Relaxed structures from a DFT study of interstitial Si near the interface of SiO2 on Si3N4

They can include metastable forms and reference structures, such as a clean host or a free molecule. Learned potentials proposed many of the starting structures, and made any amorphous part.

A periodic cell (H11N81O75Si98, charge -2), relaxed in r2SCAN:
265
Lattice="11.3 0 0 0 11.3 0 0.0291 0.0511 25.4063" pbc="T T T"
O 6.335 10.139 0.104
Si 6.903 8.619 0.218
N 1.826 6.467 0.307
Si 3.245 9.728 0.277
O 10.536 10.59 0.31
O 9.026 5.914 0.352
N 10.749 7.866 0.405
Si 9.672 2.254 0.667
O 5.03 5.924 0.763
N 4.22 8.363 0.785
N 1.706 9.266 0.848
O 11.129 2.946 0.897
Si 1.195 2.01 1.027
N 3.813 11.146 1.049
Si 6.164 4.803 1.06
Si 5.546 10.915 1.249
N 8.346 3.105 1.264
Si 3.518 3.828 1.287
Si 10.044 6.619 1.396
N 6.31 1.043 1.574
O 2.603 2.532 1.628
N 5.128 3.513 1.685
N 9.303 0.873 1.812
N 6.664 7.962 1.803
Si 1.565 6.131 1.933
Si 10.66 11.128 1.874
Si 7.814 1.602 2.049
N 11.243 5.505 1.967
N 0.716 0.883 2.19
N 2.754 4.959 2.292
N 7.147 5.283 2.408
Si 5.067 8.415 2.352
Si 1.346 9.188 2.554
Si 5.556 2.158 2.689
Si 8.081 3.897 2.785
N 11.024 9.768 2.836
N 5.245 10.058 2.762
Si 7.431 6.926 2.938
N 9.187 7.102 2.882
Si 3.793 11.021 2.853
N 1.518 7.537 3.042
H 10.309 9.058 2.955
N 7.111 2.55 3.378
Si 11.026 4.614 3.427
H 3.655 6.901 3.462
N 2.425 10.183 3.478
N 4.345 1.266 3.58
N 0.927 3.423 3.701
N 9.539 3.847 3.706
N 4.447 7.491 3.666
Si 0.755 1.693 3.815
Si 2.434 4.241 3.815
H 9.764 1.818 4.111
N 10.53 1.261 4.451
Si 9.7 6.707 4.527
N 11.208 5.988 4.606
N 6.865 7.364 4.558
N 2.469 5.665 4.691
Si 1.39 6.912 4.704
N 2.013 1.136 4.865
N 3.497 3.523 4.937
Si 3.575 1.86 5.068
N 8.492 5.537 5.119
Si 1.945 10.708 5.086
H 7.498 2.434 5.171
Si 5.28 7.215 5.153
Si 9.103 4.003 5.445
N 0.402 10.393 5.685
Si 10.372 0.296 5.807
N 9.302 7.779 5.807
N 8.162 2.67 5.915
Si 3.356 4.979 5.935
Si 7.827 6.842 5.913
N 4.902 5.678 6.008
N 1.892 7.685 6.181
N 3.119 10.132 6.204
H 5.605 10.703 6.184
N 8.99 10.682 6.248
H 10.965 4.936 6.366
N 5.105 8.289 6.53
N 4.243 1.522 6.613
N 10.277 4.24 6.624
Si 3.39 8.514 6.783
Si 9.335 9.081 6.863
Si 4.383 11.106 6.878
N 10.84 0.816 7.335
N 2.314 5.13 7.321
Si 5.837 5.286 7.43
N 7.04 6.572 7.382
Si 0.436 10.596 7.42
Si 7.533 2.468 7.501
N 6.147 3.568 7.533
Si 1.865 6.75 7.711
N 7.735 9.163 7.694
Si 8.04 10.894 7.722
N 6.852 0.845 7.805
Si 6.363 8.157 7.862
N 10.78 9.235 7.901
Si 4.772 2.556 7.984
Si 10.338 3.725 8.226
N 1.687 0.128 8.288
N 0.682 3.092 8.281
N 3.203 7.658 8.287
Si 0.585 1.429 8.513
N 8.976 2.681 8.47
Si 2.042 4.034 8.621
N 4.333 10.775 8.572
N 3.41 3.131 8.81
N 0.567 6.832 8.843
N 4.966 5.569 8.862
Si 5.718 0.362 9.163
Si 0.192 8.467 9.243
N 8.885 11.161 9.186
Si 4.34 7.05 9.457
N 5.649 8.181 9.456
Si 2.707 10.708 9.5
Si 9.393 1.458 9.614
N 5.307 1.923 9.556
N 10.263 4.785 9.569
H 5.34 5.013 9.626
N 1.631 9.341 9.83
N 11.055 1.275 10.022
N 1.807 4.837 10.135
H 9.496 4.599 10.2
Si 0.289 5.666 10.186
N 6.468 10.664 10.276
Si 3.879 2.485 10.388
Si 8.041 11.165 10.682
N 10.773 8.512 10.788
Si 5.805 9.194 10.876
N 8.403 1.576 10.985
N 3.86 6.629 11.047
H 8.688 6.852 11.124
Si 3.025 5.113 11.336
Si 2.747 0.864 11.392
Si 1.011 9.102 11.423
Si 0.447 0.836 11.539
N 3.954 3.698 11.63
N 11.144 6.127 11.819
Si 9.899 7.39 11.759
N 4.38 9.307 11.844
O 6.957 8.775 11.977
N 8.664 10.74 12.231
Si 3.674 7.815 12.329
N 0.644 10.508 12.284
N 1.893 7.939 12.373
Si 8.993 1.149 12.525
N 10.64 1.573 12.693
N 3.624 0.73 12.787
O 2.252 5.362 12.751
Si 1.121 6.506 12.931
O 5.566 4.951 13.019
Si 7.352 9.999 13.034
N 6.089 11.146 13.093
Si 4.599 3.633 13.274
N 9.602 8.043 13.308
Si 4.327 10.566 13.289
H 10.314 8.72 13.578
O 8.077 1.658 13.746
O 5.643 2.514 13.723
N 4.538 7.277 13.803
O 2.811 9.909 13.854
Si 1.301 10.401 13.864
Si 6.518 1.216 13.998
Si 5.866 6.174 14.002
O 7.36 6.854 14.012
O 1.173 3.003 14.146
Si 0.088 1.815 14.175
O 0.815 6.66 14.539
Si 8.414 7.995 14.533
O 0.858 0.457 14.622
O 3.566 3.747 14.595
N 7.618 9.508 14.675
O 0.575 9.234 14.754
N 4.867 9.823 14.962
Si 4.355 8.242 15.247
O 10.308 2.203 15.3
Si 2.217 3.248 15.363
O 5.965 5.373 15.424
O 6.467 0.658 15.545
Si 1.256 7.944 15.458
Si 6.344 10.313 15.626
O 2.841 7.965 15.752
O 9.176 7.779 15.959
O 2.387 1.83 16.211
O 1.432 4.299 16.421
O 5.351 7.597 16.441
Si 6.12 6.202 16.785
Si 10.26 1.937 16.873
O 10.308 5.663 16.888
O 0.73 8.016 17.002
O 8.757 1.498 17.21
Si 9.209 6.807 17.239
Si 1.691 0.809 17.314
O 0.079 0.869 17.307
O 6.342 10.041 17.264
Si 0.143 4.618 17.4
O 7.65 6.328 17.358
O 1.947 10.47 17.409
O 10.606 3.273 17.695
O 5.384 5.266 17.86
Si 1.21 9.155 18.067
O 4.673 2.828 18.32
O 7.271 3.318 18.496
Si 7.961 1.845 18.554
Si 5.89 10.809 18.601
O 4.408 0.159 18.676
O 2.276 1.491 18.68
Si 5.786 3.957 18.694
O 9.628 7.492 18.678
O 11.118 9.668 18.745
O 6.808 0.796 18.841
O 0.597 5.14 18.864
Si 3.842 1.634 19.047
O 2.125 8.376 19.196
Si 9.977 8.832 19.529
O 9.034 1.59 19.741
O 8.582 9.615 19.765
O 6.046 9.872 19.936
O 5.76 4.551 20.204
O 3.868 6.535 20.21
Si 0.749 4.965 20.455
Si 2.534 7.443 20.464
O 3.932 2.094 20.604
O 1.845 3.789 20.672
Si 7.386 9.855 20.843
O 1.345 6.414 20.933
Si 4.862 5.571 21.076
O 10.593 8.731 21.05
Si 8.976 1.005 21.244
O 10.671 4.529 21.266
Si 3.142 3.215 21.45
O 7.693 11.321 21.523
O 10.263 0.075 21.574
O 2.914 8.432 21.709
O 3.984 4.515 21.953
O 5.823 6.491 21.977
O 7.287 8.697 21.982
O 8.969 2.399 22.084
Si 10.852 9.962 22.1
O 1.138 10.253 22.326
Si 10.068 3.544 22.447
O 2.673 2.425 22.759
Si 6.838 7.389 22.848
Si 2.207 9.198 22.929
O 11.309 2.663 22.972
O 8.131 6.486 23.256
O 10.156 9.485 23.479
Si 1.437 2.914 23.643
O 9.386 4.339 23.692
O 1.479 4.597 23.718
O 1.289 8.144 23.762
O 3.705 6.542 23.972
O 3.24 9.822 24.03
Si 8.369 5.367 24.419
N 6.143 7.779 24.367
Si 2.568 5.494 24.541
H 9.569 1.81 24.706
O 1.539 1.857 24.872
O 6.954 4.766 24.991
O 3.397 4.233 25.142
Si 4.731 7.164 25.105
Si 9.994 9.273 25.067
O 8.475 8.885 25.328
Si 1.103 7.988 25.356

A periodic cell (H11N81O75Si98, charge -2), relaxed in r2SCAN:
265
Lattice="11.3 0 0 0 11.3 0 0.0291 0.0511 25.4063" pbc="T T T"
O 6.301 10.086 0.074
Si 6.882 8.574 0.212
N 1.759 6.423 0.283
Si 3.224 9.651 0.255
O 10.517 10.568 0.307
O 8.968 5.925 0.364
N 10.71 7.842 0.411
Si 9.642 2.221 0.671
O 5.015 5.87 0.744
N 4.192 8.293 0.768
N 1.68 9.21 0.832
O 11.102 2.916 0.865
Si 1.168 1.984 1.022
N 3.787 11.075 1.004
Si 6.148 4.755 1.065
Si 5.524 10.868 1.221
N 8.324 3.073 1.284
Si 3.487 3.813 1.296
Si 10.003 6.602 1.416
N 6.293 0.998 1.537
O 2.566 2.518 1.628
N 5.102 3.468 1.657
N 9.276 0.836 1.811
N 6.648 7.906 1.784
Si 1.514 6.101 1.92
Si 10.637 11.097 1.875
Si 7.783 1.559 2.05
N 11.189 5.479 1.976
N 0.675 0.864 2.181
N 2.717 4.967 2.27
Si 5.044 8.348 2.326
N 7.117 5.245 2.427
Si 1.318 9.122 2.55
Si 5.517 2.105 2.655
N 5.22 9.988 2.722
Si 8.04 3.852 2.806
N 11.001 9.727 2.827
Si 3.76 10.93 2.802
Si 7.414 6.897 2.948
N 9.165 7.089 2.905
N 1.513 7.476 3.05
H 10.274 9.031 2.958
N 7.066 2.493 3.378
H 3.69 6.776 3.433
N 4.324 1.144 3.483
Si 10.98 4.612 3.458
N 2.384 10.136 3.455
N 4.425 7.437 3.643
N 0.887 3.425 3.691
Si 0.698 1.701 3.79
N 9.481 3.847 3.75
Si 2.424 4.238 3.79
H 9.714 1.856 4.123
N 10.473 1.277 4.446
N 6.851 7.373 4.55
N 3.625 3.454 4.619
N 11.192 5.986 4.626
Si 9.698 6.739 4.568
Si 1.43 6.827 4.729
N 1.962 1.123 4.796
N 2.476 5.551 4.805
Si 3.537 1.821 4.876
Si 5.261 7.188 5.133
Si 1.902 10.704 5.053
N 8.507 5.577 5.191
H 7.387 2.488 5.251
Si 9.054 4.014 5.488
N 0.352 10.425 5.686
Si 10.322 0.354 5.828
N 9.264 7.859 5.816
Si 7.802 6.887 5.924
N 8.057 2.722 5.989
Si 3.475 4.721 6.026
N 4.941 5.676 5.96
N 3.126 10.158 6.147
H 5.669 10.764 6.078
N 1.867 7.709 6.163
H 11.019 4.82 6.335
N 8.912 10.789 6.313
N 4.204 1.541 6.442
N 5.083 8.305 6.499
N 10.286 4.181 6.622
Si 3.371 8.528 6.732
Si 4.431 11.155 6.761
Si 9.267 9.163 6.882
N 10.846 0.867 7.344
Si 4.391 3.032 7.379
N 2.245 5.177 7.362
Si 5.811 5.331 7.421
N 7.022 6.627 7.405
Si 0.404 10.63 7.406
Si 7.442 2.537 7.6
N 6.085 3.6 7.672
Si 1.833 6.775 7.696
N 7.668 9.232 7.717
Si 6.315 8.198 7.84
Si 7.931 10.966 7.795
N 10.731 9.296 7.926
N 6.725 0.958 8.02
Si 10.34 3.729 8.239
N 1.692 0.128 8.264
N 0.693 3.116 8.328
N 3.187 7.69 8.26
N 4.369 10.763 8.44
Si 0.62 1.453 8.511
N 8.954 2.711 8.506
Si 2.05 4.079 8.636
N 3.421 3.091 8.841
N 4.919 5.611 8.852
N 0.535 6.897 8.872
Si 0.187 8.532 9.244
N 8.869 11.196 9.201
Si 5.556 0.409 9.298
Si 2.791 10.579 9.287
Si 4.304 7.08 9.435
N 5.614 8.208 9.46
Si 9.413 1.476 9.613
N 10.273 4.794 9.59
H 5.261 5.009 9.591
N 1.7 9.304 9.729
N 11.067 1.266 10.005
H 9.451 4.693 10.167
N 1.793 4.876 10.174
Si 0.278 5.721 10.177
N 6.486 10.651 10.272
N 4.69 1.34 10.43
Si 3.567 2.604 10.463
Si 8.038 11.207 10.693
N 10.869 8.721 10.855
Si 5.873 9.181 10.868
N 8.453 1.606 11.016
N 2.185 1.711 11.055
N 3.861 6.659 11.055
H 8.769 7.077 11.061
Si 3.331 0.389 11.205
Si 0.646 1.038 11.434
Si 2.978 5.189 11.375
Si 1.17 9.228 11.355
N 3.885 3.77 11.682
N 11.164 6.273 11.8
Si 9.965 7.569 11.758
N 4.455 9.294 11.906
O 7.008 8.763 11.988
N 1.26 10.753 12.082
N 8.69 10.761 12.243
Si 3.731 7.799 12.347
N 1.976 8.069 12.412
Si 9.089 1.158 12.529
N 10.79 1.514 12.674
O 3.748 0.508 12.778
O 2.23 5.481 12.801
Si 1.117 6.65 12.928
Si 7.399 9.995 13.037
O 5.632 4.915 13.052
N 6.104 11.102 13.141
Si 4.588 3.661 13.279
N 9.648 8.162 13.336
Si 4.421 10.404 13.388
H 10.314 8.889 13.594
O 8.092 1.688 13.71
O 5.536 2.431 13.675
Si 1.944 10.479 13.733
N 4.622 7.253 13.824
Si 6.541 1.221 13.976
Si 5.961 6.153 14.011
O 7.451 6.847 14.015
Si 0.25 1.637 14.177
O 1.461 0.606 14.391
O 0.933 3.089 14.421
O 0.765 6.849 14.516
O 3.502 3.726 14.562
Si 8.456 8.031 14.552
O 0.912 9.467 14.599
N 7.603 9.508 14.686
N 4.845 9.788 15.026
O 10.381 1.337 15.248
Si 4.417 8.167 15.292
Si 2.173 3.343 15.443
O 6.06 5.365 15.439
Si 1.304 8.121 15.395
O 6.468 0.675 15.534
Si 6.36 10.332 15.642
O 2.881 7.97 15.719
O 9.193 7.879 15.991
O 2.356 1.977 16.369
O 1.566 4.508 16.466
O 5.409 7.567 16.479
Si 10.263 1.814 16.765
Si 6.212 6.181 16.81
O 10.497 3.387 16.906
O 10.445 5.862 16.898
O 0.713 8.261 16.899
O 8.773 1.486 17.24
Si 0.131 4.64 17.261
Si 9.272 6.901 17.263
O 6.35 10.066 17.274
O 7.737 6.343 17.369
Si 1.715 0.953 17.492
O 1.956 10.614 17.475
O 0.116 1.089 17.624
O 5.472 5.249 17.873
Si 1.213 9.275 18.068
O 4.76 2.822 18.361
Si 8.012 1.843 18.6
O 7.344 3.327 18.561
Si 5.929 10.814 18.639
O 4.453 0.172 18.737
Si 5.855 3.96 18.746
O 9.667 7.564 18.706
O 2.366 1.559 18.844
O 11.131 9.753 18.783
O 6.852 0.798 18.873
O 0.374 4.718 18.851
Si 3.943 1.658 19.145
O 2.125 8.392 19.12
Si 10.01 8.893 19.569
O 9.083 1.591 19.781
O 8.609 9.657 19.802
O 6.08 9.856 19.953
O 5.78 4.577 20.236
O 3.832 6.508 20.161
Si 0.701 4.843 20.417
Si 2.481 7.406 20.375
O 4.061 2.142 20.686
O 1.879 3.768 20.692
O 1.259 6.36 20.684
Si 7.408 9.858 20.885
Si 4.842 5.598 21.072
O 10.631 8.748 21.072
Si 8.984 1.006 21.288
O 10.663 4.484 21.31
Si 3.175 3.227 21.496
O 10.27 0.08 21.616
O 7.692 11.331 21.552
O 2.81 8.35 21.662
O 5.787 6.563 21.933
O 3.985 4.552 21.976
O 7.322 8.693 22.01
O 8.943 2.394 22.127
Si 10.864 9.971 22.142
O 1.149 10.252 22.357
Si 10.065 3.516 22.501
O 2.685 2.408 22.774
Si 6.835 7.374 22.849
Si 2.175 9.13 22.917
O 11.304 2.61 22.983
O 8.1 6.423 23.231
O 10.14 9.471 23.489
Si 1.433 2.879 23.653
O 9.403 4.324 23.741
O 1.459 4.564 23.689
O 1.229 8.096 23.739
O 3.672 6.505 23.964
O 3.237 9.714 24.002
Si 8.347 5.342 24.435
N 6.129 7.73 24.36
Si 2.531 5.46 24.539
H 9.513 1.78 24.711
O 1.534 1.816 24.871
O 6.941 4.719 24.993
O 3.35 4.199 25.142
Si 4.714 7.109 25.091
Si 9.967 9.252 25.078
Si 1.056 7.946 25.34
O 8.446 8.865 25.302

A periodic cell (H11N81O75Si98), relaxed in r2SCAN:
265
Lattice="11.3 0 0 0 11.3 0 0.0291 0.0511 25.4063" pbc="T T T"
O 6.294 10.074 0.101
Si 6.876 8.561 0.219
N 1.775 6.426 0.317
Si 3.217 9.66 0.298
O 10.526 10.538 0.315
O 8.982 5.887 0.372
N 10.712 7.827 0.421
Si 9.646 2.2 0.676
O 5 5.865 0.765
N 4.19 8.292 0.783
O 11.098 2.901 0.908
N 1.684 9.203 0.891
Si 1.169 1.972 1.037
Si 6.135 4.749 1.073
N 3.782 11.071 1.067
N 8.319 3.046 1.28
Si 3.483 3.805 1.32
Si 5.521 10.849 1.255
Si 10.01 6.581 1.414
N 6.29 0.979 1.566
O 2.561 2.51 1.654
N 5.098 3.458 1.683
N 9.283 0.814 1.819
N 6.646 7.891 1.796
Si 1.525 6.094 1.947
Si 10.645 11.071 1.879
N 11.201 5.469 1.989
Si 7.789 1.535 2.055
N 0.689 0.838 2.198
N 2.727 4.959 2.319
Si 5.043 8.329 2.337
N 7.116 5.23 2.433
Si 1.324 9.109 2.6
Si 5.522 2.093 2.672
Si 8.04 3.835 2.792
N 5.225 9.964 2.763
Si 7.412 6.88 2.95
N 9.165 7.067 2.913
N 11.003 9.717 2.863
Si 3.771 10.91 2.852
H 10.28 9.013 2.969
N 1.515 7.46 3.097
N 7.077 2.479 3.39
H 3.7 6.736 3.423
N 4.336 1.132 3.529
Si 10.991 4.585 3.452
N 2.401 10.106 3.537
N 0.894 3.4 3.717
N 9.488 3.825 3.737
N 4.421 7.405 3.653
Si 0.709 1.676 3.795
Si 2.425 4.219 3.828
H 9.728 1.856 4.079
N 10.467 1.274 4.443
N 11.19 5.952 4.644
Si 9.698 6.702 4.559
N 6.848 7.354 4.571
N 3.616 3.438 4.686
N 1.96 1.111 4.844
Si 1.422 6.803 4.759
Si 3.541 1.801 4.909
N 2.454 5.519 4.87
Si 5.252 7.154 5.134
Si 1.899 10.699 5.105
H 7.423 2.435 5.191
N 8.496 5.542 5.186
Si 9.058 3.986 5.456
N 0.323 10.446 5.705
Si 10.274 0.341 5.8
N 9.284 7.801 5.846
Si 7.804 6.848 5.926
N 8.069 2.679 5.956
N 4.937 5.642 5.975
Si 3.462 4.702 6.066
N 1.865 7.684 6.209
H 11.002 4.796 6.311
N 3.076 10.165 6.293
N 8.904 10.716 6.297
N 4.182 1.538 6.5
N 5.06 8.254 6.53
N 10.271 4.159 6.616
H 5.542 10.641 6.608
Si 3.355 8.511 6.784
Si 9.289 9.101 6.897
Si 4.258 11.212 7.009
N 10.705 0.879 7.362
Si 4.369 3.019 7.44
Si 5.813 5.301 7.416
N 7.032 6.584 7.418
Si 0.351 10.654 7.402
Si 7.441 2.519 7.537
N 2.26 5.164 7.461
N 6.088 3.567 7.688
N 7.679 9.178 7.744
Si 7.932 10.903 7.75
Si 1.837 6.774 7.751
Si 6.312 8.145 7.832
N 6.791 0.929 8.011
N 10.758 9.305 7.978
N 1.617 0.227 8.178
Si 10.313 3.786 8.244
N 3.157 7.721 8.336
Si 0.53 1.499 8.448
N 0.645 3.144 8.366
N 8.914 2.747 8.523
Si 2.056 4.03 8.707
N 4.917 5.576 8.847
N 4.179 11.142 8.78
N 3.412 2.99 8.936
N 0.617 6.991 8.997
N 8.883 11.137 9.189
Si 5.664 0.498 9.329
Si 0.259 8.633 9.323
Si 4.281 7.032 9.437
Si 9.404 1.436 9.503
N 5.591 8.176 9.454
Si 2.57 11.06 9.496
N 10.262 4.858 9.578
H 5.311 5.021 9.6
H 9.339 5.142 9.877
N 1.709 9.606 9.911
N 11.038 1.257 10.013
N 1.727 4.801 10.234
Si 0.284 5.748 10.209
N 6.468 10.617 10.25
N 5.378 1.822 10.398
Si 3.668 2.322 10.514
Si 8.036 11.089 10.639
N 2.397 1.073 10.73
Si 6.762 2.843 10.796
Si 5.846 9.145 10.835
N 8.261 1.602 10.922
N 10.9 8.734 10.911
H 8.807 7.076 11.04
N 3.854 6.532 11.053
Si 0.636 0.911 11.406
Si 2.928 5.062 11.406
Si 1.163 9.264 11.494
N 3.668 3.53 11.787
N 11.178 6.281 11.845
Si 9.986 7.567 11.77
O 7.043 8.787 11.928
N 4.464 9.213 11.926
N 8.694 10.81 12.212
Si 3.749 7.68 12.333
N 0.909 10.728 12.307
N 2.026 8.069 12.439
Si 9.03 1.21 12.483
N 10.707 1.661 12.598
O 2.243 5.476 12.837
O 5.574 4.786 13.005
Si 1.141 6.658 12.959
Si 7.42 9.98 13.008
N 6.073 11.114 13.041
Si 4.487 3.598 13.336
N 9.61 8.2 13.322
Si 4.593 10.282 13.328
H 10.202 8.998 13.534
O 7.979 1.715 13.627
O 3.235 11.151 13.552
O 5.373 2.294 13.669
N 4.644 7.109 13.78
Si 1.664 10.793 13.827
O 7.448 6.804 13.898
Si 6.466 1.18 13.994
Si 5.998 6.025 13.952
Si 0.052 1.945 14.146
O 1.145 3.127 14.204
O 0.796 6.922 14.534
Si 8.416 7.981 14.527
O 0.863 0.625 14.619
O 3.558 3.791 14.685
O 1.448 9.481 14.715
N 7.577 9.492 14.652
N 4.849 9.598 14.918
O 10.199 2.218 15.222
Si 4.492 7.973 15.269
O 6.202 5.225 15.357
O 6.405 0.564 15.499
Si 2.193 3.313 15.45
Si 1.487 8.063 15.477
Si 6.293 10.219 15.657
O 3.016 7.694 15.839
O 9.103 7.793 15.973
O 2.389 1.881 16.242
O 5.591 7.448 16.369
O 1.47 4.368 16.491
Si 10.204 1.996 16.822
O 10.447 5.786 16.832
Si 6.301 6.022 16.756
O 0.775 8.247 16.905
O 8.721 1.519 17.175
O 0.06 0.97 17.262
Si 9.279 6.818 17.253
O 6.184 9.98 17.263
Si 1.666 0.899 17.375
Si 0.152 4.672 17.434
O 7.788 6.167 17.383
O 1.949 10.577 17.479
O 10.528 3.364 17.584
O 5.439 5.151 17.764
Si 1.198 9.261 18.116
O 4.672 2.781 18.329
Si 7.953 1.792 18.564
O 7.264 3.261 18.563
Si 5.825 10.772 18.644
O 4.359 0.148 18.745
O 2.248 1.574 18.73
Si 5.779 3.904 18.721
O 9.677 7.528 18.663
O 6.801 0.723 18.755
O 11.082 9.736 18.75
O 0.541 5.123 18.918
Si 3.821 1.64 19.111
O 2.075 8.394 19.196
Si 9.974 8.863 19.553
O 9.035 1.501 19.719
O 8.549 9.586 19.77
O 6.022 9.832 19.953
O 5.709 4.579 20.177
O 3.82 6.542 20.195
Si 0.723 4.963 20.516
Si 2.494 7.455 20.479
O 3.937 2.117 20.645
O 1.835 3.799 20.695
O 1.306 6.429 20.946
Si 7.366 9.827 20.87
Si 4.82 5.59 21.076
O 10.604 8.737 21.051
Si 8.958 0.98 21.254
O 10.648 4.524 21.306
Si 3.123 3.228 21.494
O 7.659 11.31 21.511
O 10.236 0.053 21.6
O 2.88 8.44 21.713
O 5.798 6.51 21.946
O 8.942 2.394 22.047
O 3.969 4.531 21.968
O 7.286 8.675 22.004
Si 10.838 9.951 22.137
O 1.118 10.251 22.36
Si 10.045 3.518 22.474
O 2.652 2.412 22.779
Si 6.823 7.355 22.858
O 11.282 2.62 22.974
Si 2.178 9.182 22.958
O 8.101 6.428 23.253
O 10.122 9.444 23.486
Si 1.404 2.88 23.663
O 9.362 4.293 23.724
O 1.439 4.564 23.717
O 1.254 8.126 23.779
O 3.664 6.493 23.976
O 3.216 9.784 24.053
Si 8.338 5.327 24.439
N 6.116 7.72 24.369
Si 2.522 5.456 24.559
H 9.541 1.759 24.713
O 1.512 1.816 24.882
O 6.93 4.716 25.007
Si 4.703 7.101 25.102
Si 9.962 9.229 25.077
O 3.335 4.194 25.171
O 8.442 8.847 25.322
Si 1.066 7.95 25.374
